First-principles data

In/Sb co-substituted anatase TiO2 with 1 In and 1 Sb on the Ti sublattice per 8 f.u., most stable configuration found, fully relaxed cell, P1 symmetry by r2SCAN+rVV10 (remark: not checked against measurements) → calculated Eg 2.65 eV
trinickel silicide [Pm-3m], bound O–vacancy pair, with the vacancy on the Si site,, O coordination: 4 Ni, incl. E_f(V_Si) vs. elemental Si, O source: H2O, H2 released by RPBE on rescaled r2SCAN geometries (remark: not checked against measurements) → solution energy E_sol excluding zero-point energy 5.73 eV, energy of solution corrected for zero-point vibrations using r2SCAN frequencies 5.50 eV
vacancy-compensated Gd-doped Pca2₁ Hf0.5Zr0.5O2, Gd on 6.25% of cation sites and vacancies on 1.56% of O sites, coherently strained (001) film, 0% biaxial, disorder represented by one Hf15Zr15Gd2O63 quasirandom cell, single ferroelectric domain, 1-axis long, 3-axis parallel to the fluorite-referenced polarization by DFT (LDA) (remark: not checked against measurements) → effective piezoelectric coefficient d33,f of a clamped film along the film normal -4.35 pm/V
amorphous HfO2 film surface with an areal OH density of 6.7/nm², reaction [C2H3O2]* + HfCp2Me2 → Me* + [C2H3O2]Hf(C5H5)2Me* (HfCp2Me2 = bis(cyclopentadienyl)dimethylhafnium) at a full inhibitor layer of acetic acid (bound by AcOH + OH* → C2H3O2* + H2O; 6.7 per nm²), less one molecule per cell,, 1.19 nm² supercell by optB88-vdW//r2SCAN+rVV10 (remark: not checked against measurements; an unconfirmed saddle; one patch of a glass that a learned potential made) → ΔETS (vs. separated reactants) 0.58 eV, surface reaction barrier starting from the adsorbed state 1.50 eV
otherwise hydrogen-terminated InN(0001) 2×2 surface with nitrogen adatoms, reaction NH2* + H* → NH3(g) (recombinative desorption) at an adatom and the nearest rest atom (N-H and In-NH2), 1.30 nm² surface cell by RPBE//r2SCAN+rVV10 (remark: not checked against measurements) → reaction energy to the adsorbed products, before desorption 1.31 eV
the reaction Al(C2H5)2(acac)* → Al(C2H5)(acac)* + C2H5* on Al/Rh-terminated RhAl(110), acac: acetylacetonate by harmonic transition-state theory on r2SCAN+rVV10//rev-vdW-DF2 (remark: the same calculation in rev-vdW-DF2 missed its lab check on barriers; DFT didn't follow the whole path) → log₁₀ of the forward rate constant kf (s⁻¹) at 200 °C 8.7, log₁₀ of the forward rate constant kf (s⁻¹) at 300 °C 9.3, log₁₀ of the forward rate constant kf (s⁻¹) at 400 °C 9.7, log10 of the reverse rate coefficient in s⁻¹ per surface site at 300 °C, for unit coverages of the reacting species 5.4, log10 of the reaction probability per gas-surface collision at 300 °C 0.0
a-MoO3 surface (4.1 OH nm⁻²) representing the native oxide of molybdenum, reaction O-H* + Ru(EtCp)2 → O-Ru(EtCp)* + EtCpH (Ru(EtCp)2 = bis(ethylcyclopentadienyl)ruthenium), lateral cell area 1.46 nm², under 10 Pa of gas by transition-state theory on HSE06-D3(BJ)//r2SCAN+rVV10 (remark: r2SCAN+rVV10 missed its lab check on sticking probabilities; an electron probably moves on adsorption; its electronic state is in doubt; one patch of a glass that a learned potential made; the adsorbed molecule is an ion) → log10 of the net turnover frequency in s⁻¹ at 150 °C, neglecting competing reactions -7.6, log10 of the net turnover frequency in s⁻¹ at 250 °C, neglecting competing reactions -2.9, log10 of the net turnover frequency in s⁻¹ at 350 °C, neglecting competing reactions -0.9, log10 of the net turnover frequency in s⁻¹ at 450 °C, neglecting competing reactions -0.8
Ru(0001) slab with H adatoms in threefold fcc sites at full monolayer coverage, N atom (bonded to 2 C and Hf; N-C 1.45 Å, N-Hf 2.14 Å) of intact adsorbed Hf(NMe2)4, adsorbed at an areal density of 0.99/nm² by r2SCAN ΔSCF on r2SCAN+rVV10 geometries (remark: its lab check passed, but had no case like this; partly dissociated, with a bond stretched by over 18%; a bond of the surface opens) → N 1s core-level binding energy (CLBE, Fermi-level reference, aligned to one measured peak) 397.19 eV
the reaction CH3CHC(C)O* + O* → CH2CHC(C)O* + OH* on Mo(321) by r2SCAN+rVV10//rev-vdW-DF2 (remark: not checked against measurements) → reaction energy with each species adsorbed separately -0.01 eV
added fluorine atom in amorphous TaN, one simulated sample, most stable site, local environment of Ta at 2.11, 2.12 and 2.49 Å, neglecting zero-point motion by PBEsol on rescaled r2SCAN geometries (remark: not checked against measurements; a learned potential made the glass) → energy of solution per solute atom at the most favorable site with respect to gas-phase F2 -3.57 eV
fluorinated wurtzite ZnO(10-10), with 11.9 F per nm², reaction Zn(NMe3)* + 2 F* → Zn vacancy + ZnF2(NMe3)(g) at a top Zn atom (originally bonded to 4 F and 1 O), 1.34 nm² cell by r2SCAN+rVV10 (remark: not checked against measurements; a state may be metastable; the surface is metastable, as it has a lower form) → desorption energy of the etching product 2.88 eV
CH3-terminated α-cristobalite SiO2(101) (4.9 Si-CH3/nm²), O atom (in O3; bonded to O, and to Si of the surface) of reacted O3 (turned into CH3O3 (with CH3 from the slab, on Si)), adsorbed at an areal density of 0.61/nm² by r2SCAN+rVV10 (remark: other products may be lower) → O–O bond length 1.46 angstrom, O–Si bond length to the surface 1.67 angstrom, z − z(top heavy atom of the adsorbate-free surface) -0.6 angstrom
β-trisilicon tetranitride [P63/m], osmium at the silicon position, M_tot = 2 μ_B at q = +2, M_tot = 1 μ_B at q = +1 by DD-r2SCAN (remark: the spin is unsure; such barriers missed their lab check, and real ones can be far lower) → hole capture barrier Eb (classical, CCD, initial charge state q = +1) 0.00 eV, Marcus barrier for hole capture in charge state +1 0.00 eV
amorphous oxide with a metal composition of In:Ga:Zn = 1:2:1, O atom (neighbours Ga at 1.87 Å (which has 4 O), Ga at 1.91 Å (5 O), Ga at 1.92 Å (5 O); 2.34 Å from the defect) at interstitial H (charge 0; as H on metal; nearest metals Zn at 1.7 Å, Zn at 2.6 Å, Ga at 2.9 Å, Ga at 3.2 Å and Zn at 3.3 Å) by DFT (r2SCAN) (remark: a learned potential made the glass; the structure isn't a minimum in HSE06; this form is never the stable one in HSE06) → s-projected atomic spin population (PAW sphere) 0.003 electrons, p-electron spin moment of the atom within its PAW sphere 0.045 electrons
W native oxide, modeled as a-WO3 with 4.1 OH/nm², MoCl5 adsorbed on a full inhibitor layer of butanethiol (bound by BuSH + OH* → C4H9S* + H2O; 4.1 per nm²), less one molecule per cell,, 1.46 nm² supercell by transition-state theory on r2SCAN+rVV10 (remark: not checked against measurements; one patch of a glass that a learned potential made; with estimated vibrations) → Arrhenius activation energy Ea,des for desorption of the intact molecule, T = 400 °C 1.24 eV, base-10 logarithm of the Arrhenius A factor for non-dissociative desorption in s⁻¹ at 400 °C 17.3, log10 of the rate constant for non-dissociative desorption in s⁻¹ at 250 °C 5.3, log10 of the rate constant for non-dissociative desorption in s⁻¹ at 400 °C 8.0, log10 of the rate constant for non-dissociative desorption in s⁻¹ at 550 °C 9.7
clean RuAl(110) surface, Cl atom (bonded to Sn, and to Ru of the surface; Cl-Sn 2.73 Å, Cl-surface Ru 2.48 Å) of intact adsorbed SnCl4, adsorbed at an areal density of 1.00/nm² by RPBE ΔSCF on r2SCAN+rVV10 geometries (remark: its lab check passed, but had no case like this; partly dissociated, with a bond stretched by over 18%; at best metastable, as a reacted form is lower) → Cl 2p3/2 core-level binding energy (CLBE, Fermi-level reference, aligned to one measured peak) 197.97 eV
amorphous Si28B6P4O75 (BPSG, 3 B : 2 P : 14 Si), one He atom, TS structure at the bottleneck window of one cell, a ring made up of 5 Si, 1 B, 1 P and 7 O, centered 2.16 Å from the nearest atom of the guest-free glass, shortest contact r(He···O) = 2.31 Å by r2SCAN+rVV10 (remark: the glass is a bond-switching model) → net Bader charge of the helium atom -0.02 e, maximum host-atom displacement 0.17 angstrom, strain energy of the glass network 0.04 eV
fluorinated α-Al2O3(0001), with 15.3 bridging F per nm², etch step *AlF3 + HF(g) → *AlF3-F + H (on 1 O) (HF splitting its H-F bond), 1.37 nm² cell by RPBE//r2SCAN+rVV10 (remark: not checked against measurements) → adsorption energy E_ads before reaction (negative = exothermic) 0.02 eV
aluminium [Fm-3m], Cr substituting for Al at the unstable stacking fault for 1/6[11-2] slip on (111) by DFT (r2SCAN) → magnetic moment of Cr at the site nearest the fault plane 3.06 μ_B, magnetic moment of the chromium atom at a site remote from the fault plane 2.94 μ_B
gaseous Ni(PMe3), name: (trimethylphosphine)nickel by ωB97X-D3(BJ) (remark: a ground state's spin is unsure) → zero-point energy 3.136 eV
Pca2_1 ZrO2 (011) slab in vacuum (8 cation layers), polar c axis, 1×2 supercell, 3 OH⁻ adsorbed on the positive surface and as many H⁺ on the negative surface per 76 Å² cell by LDA on r2SCAN+rVV10 geometries (remark: not checked against measurements; includes the effect of the field from its faces' net charge; it may have no barrier to the lower form; rough, as the bare film leaves this phase; only metastable) → formation energy per pair of surface charges from the clean film and H2O (negative when energetically favoured) -1.486 eV
amorphous InGaO_x (In/Ga = 3/1), O atom (bonded to 4 In at 2.11 to 2.32 Å), defect-free, melt-quenched sample 1 by DFT (r2SCAN) (remark: such values missed their lab check; a learned potential made the glass) → oxygen-17 quadrupolar coupling C_Q -3.59 MHz, asymmetry ηQ of the quadrupole coupling tensor 0.18
rutile TiO2 with 1 La for Ti and 1 interstitial Li in 8 formula units, lowest arrangement found, stress-free, space group P1, the ideal rutile cell's axes a ≤ b by DFT (PBEsol) (remark: the same calculation in PBEsol on the r2SCAN+rVV10 structure missed its lab check; the rutile cell is partly reconstructed) → ε∞,aa 5.19, relative permittivity at optical frequencies for E ∥ b 5.29, high-frequency dielectric constant along c 6.34
8-layer stack of H-MoTe2 in AbA BcB CaC AbA BcB CaC AbA BcB stacking, bottom-up stacking notation, uppercase anions by HSE06 on r2SCAN+rVV10 geometries (remark: not checked against measurements) → K-point valence band edge referenced to the upper vacuum level -5.209 eV, wavefunction weight on layer 1 from the bottom at the valence band edge Ev 0.00 %, wavefunction weight on layer 2 from the bottom at the valence band edge Ev 0.00 %, wavefunction weight on layer 3 from the bottom at the valence band edge Ev 0.00 %, wavefunction weight on layer 4 from the bottom at the valence band edge Ev 0.00 %, wavefunction weight on layer 5 from the bottom at the valence band edge Ev 0.00 %